Simulation summary

| formula | symmetry | system | functional | lattice constant a [Å] | lattice constant b [Å] | lattice constant c [Å] | density [g/cm³] | mean distance to the nearest neighbour [Å] | shortest distance from Pt to its first shell of neighbours [Å] |
|---|---|---|---|---|---|---|---|---|---|
| Pt3NiSi4 | Pm | +1% (010) biaxial strain | PBE | 5.555 | 3.528 | 6.007 | 10.67 | 2.396 | 2.369 |